DFT results

Ge₂Sb₂S₂Te₃ (space group No. 8) by r2SCAN -> volume 30.1 Å³/atom
Pb₂SnS₄ (lead tin sulfide) (space group No. 40) by rSCAN (remark: doubtful) -> hole mass (harmonic mean over directions) 0.969 m_e
W₃SnC (tungsten tin carbide) (space group No. 221) by r2SCAN -> density of states within about 0.2 eV of the Fermi level 0.515 states/eV per atom
TiNb2MoCo8 (space group P-4m2), -2% biaxial strain in the (100) plane by PET-OMat-S (machine-learned potential) -> volume 12.1 Å³/atom
ordered Cd₀.₅Zn₀.₅SnO₃ (space group No. 146) by PBE -> computed band gap 1.08 eV
Ga₂GeSiO₇ (space group No. 8) by revPBE -> computed smallest direct gap 3.277 eV
ordered Ga₀.₅Al₀.₅BP₂ (space group No. 25) by PBE -> volume 16.5 Å³/atom
Pb-Sn compound PbSn (space group No. 119) by PET-MAD-S 1.6 (machine-learned potential) -> energy of formation 0.13 eV/atom
ordered Hf₀.₅Zr₀.₅O₂ (space group No. 65), biaxially strained by +3% in the (001) plane, cell otherwise fixed by PBEsol -> mean distance to the nearest neighbour 2.110 Å, shortest distance from Hf to its first shell of neighbours 2.103 Å, longest distance from Hf to its first shell of neighbours 2.142 Å
Al₂Ga₂N₃Sb (space group No. 6) by PBEsol -> mean distance from the Sb site to its 4 nearest neighbours 2.778 Å
KScZr₂O₆ (potassium scandium zirconium oxide) (space group No. 38) by PBEsol -> energy of formation -3.10 eV/atom
CrFePtNi (space group Pmm2), +1.5% biaxial strain in the (100) plane by r2SCAN -> lattice constant a 2.683 Å, lattice constant b 3.672 Å, lattice constant c 5.342 Å, density 11.41 g/cm³, mean distance to the nearest neighbour 2.547 Å, shortest distance from Fe to its first shell of neighbours 2.482 Å
Ga₅AlN₆ (gallium aluminum nitride) (space group No. 8), -3.6% uniaxial strain parallel to [010] by GFN1-xTB (tight binding) -> energy relative to the unstrained cell 7.791 meV/atom, uniaxial stress, positive in tension -5.376 GPa
MoVS4, sheet by PW91 -> density of states within about 0.2 eV of the Fermi level 0.531 states/eV per atom
Pt-Ag compound PtAg (space group No. 194) by PET-OMat-S (machine-learned potential) -> shear modulus (Hill average) 53.23 GPa, Young's modulus (Hill average) 143.5 GPa, elastic constant C11 273.4 GPa, elastic constant C12 116.9 GPa, elastic constant C13 99.31 GPa, elastic constant C33 245.7 GPa
Zr-Nb compound Zr₇Nb₂ (space group No. 187), fixed Ti₇Nb₂ cell by r2SCAN -> density of states within about 0.2 eV of the Fermi level 1.007 states/eV per atom